KMgP (space group P4/nmm) was studied in HSE06, where its lattice thermal conductivity in its best direction at 300 K by the Boltzmann equation in HSE06 equals 5.61 W/(m K).
Within PBEsol, the (21-30) surface plane of kotulskite (palladium monotelluride) (space group P63/mmc) is found to have a surface energy of 0.6 J/m².
monoclinic GaTe2Y3 (space group C2/m) was studied in r2SCAN, where its shear modulus equals 35 GPa and its Young's modulus equals 88 GPa.
β′-As2Te3 (space group P21/m) was studied in HSE06, where its theoretical least direct gap equals 0.66 eV. Measurements on As2Te3 (monoclinic, C2/m) find a band gap of 1.0 eV (0 K).
Within r2SCAN, the (2 0 1) surface plane of cubic AlNb6Sn (space group Pm-3) is found to have a surface energy of 2.1 J/m².
Within r2SCAN, rutile-type ruthenium oxide is found to have a width of the clear window above the lowest plasmon of 0.35 eV, a width of the hyperbolic range of photon energy of 0.00 eV, a chroma C* of 50, a lightness L* of 67, a redness a* of 41 and a yellowness b* of 28.
Within full matrix elements in PBEsol, on HSE06's bands, Zn4OS3 (space group P-43m) is found to have an electron mobility from full matrix elements of 390 cm²/(V s) and a hole mobility from full matrix elements of 32 cm²/(V s).
rhombohedral ordered Mg0.5Cd0.5Te (space group R3m) was studied in r2SCAN, where its bulk modulus equals 39 GPa.
Within r2SCAN, orthorhombic Be2S3Zn (space group Fdd2) is found to have an electronic permittivity by r2SCAN of 5.14.
Within r²SCAN+U, monoclinic CuMo2O7 (space group P2/c) is found to have a formation energy of -1.6 eV per atom.
Within a thermal average over PBEsol's bands (fitted to HSE06's), chalcopyrite cadmium silicon arsenide (space group I-42d) is found to have an electrons' conductivity mass on HSE06's bands of 0.092 mₑ.
Within r2SCAN, rhombohedral C3Nb2Zr2 (space group R-3m) is found to have a density of 7.08 g/cm³, an energy above competing phases of 19 meV/atom, a cohesive energy of 7.54 eV/atom and a states at Fermi level of 0.24 per eV per atom.